formula, space group, system, theory, result
LiCu2Si, No. 225, -, rMS-RPBEl, density of states within about 0.2 eV of the Fermi level 0.217 states/eV per atom; mean Fermi velocity 10.96 10⁵ m/s
Ti4Ta2C5, C2/m, "(110) surface, 13.3 Å film", DFT-PBEsol, density of states within about 0.2 eV of the Fermi level 0.445 states/eV per atom
(1 1 0) MgY2Sc surface, No. 99, 14.9 Å slab, r2SCAN+D3(BJ)-ATM, density of states within about 0.2 eV of the Fermi level 1.515 states/eV per atom
(1 1 0) TiNb2Mo3 surface, No. 123, 9.0 Å slab, DFT-r2SCAN, density of states within about 0.2 eV of the Fermi level 0.991 states/eV per atom